Calculated properties

r2SCANh run on Cu18Sc17MoO36 (P-3m1) (remark: the magnetic order is undecided) finished: magnetization M = 0.0 μB per atom
r2SCAN, against HSE06's band edges run on ordered Mg₀.₇₅Hg₀.₂₅S (#215), Bi-on-S substitution (Bi_S) finished: defect emission peak energy = 1.64 eV, classical energy barrier to non-radiative capture at the defect = 1.40 eV